Calculated properties

Hf impurity at the Sigma 11 (113) symmetric tilt boundary about [1-10] in fcc Cu, most compressed Cu substitutional site, solute coverage 1/0.85 nm⁻² by r2SCAN meta-GGA (remark: this method missed its lab check) => segregation energy relative to a substitutional site in bulk Cu (negative = favorable segregation) 0.00 eV